rhombohedral Na$_2$MnSnI$_6$ (space group R3) by r2SCAN (remark: without LO-TO splitting) -> maximum zone-center phonon frequency (no LO-TO splitting) 147 cm⁻¹
orthorhombic GaAl$_3$PAs$_3$ (space group Amm2), under biaxial strain of -3% in the (001) plane by PBEsol (remark: without LO-TO splitting) -> maximum zone-center phonon frequency (no LO-TO splitting) 419 cm⁻¹
cubic TiMnRhSn (space group F$\bar{4}$3m) by HISS (remark: without LO-TO splitting) -> maximum zone-center phonon frequency (no LO-TO splitting) 274 cm⁻¹
trigonal Sc$_2$Ge (space group P$\bar{3}$m1) by r2SCAN+D3(BJ) (remark: without LO-TO splitting) -> maximum zone-center phonon frequency (no LO-TO splitting) 238 cm⁻¹